Fe [Fm-3m], no spin by DFT (PBEsol) → lattice constant a 3.421 Å, density 9.263 g/cm³, mean distance to the nearest neighbour 2.419 Å [measured: Fe (Im-3m): density = 7870 kg/m³ (at STP); Fe (γ, fcc, Fm-3m): a = 3.59 Å]
HfSiTe, sheet, +0.5% biaxial strain in its plane by DFT (PBEsol) → work function 4.68 eV
cubic intermetallic LaZn [Pm-3m] by DFT-LDA → density of states within about 0.2 eV of the Fermi level 0.961 states/eV per atom, mean Fermi velocity 4.556 10⁵ m/s
Y4Sc3InN8 [P2/m], -1% uniaxial strain along [001] by DFT (PBEsol) → longest distance from N to its first shell of neighbours 2.424 Å, mean transverse strain 0.210 %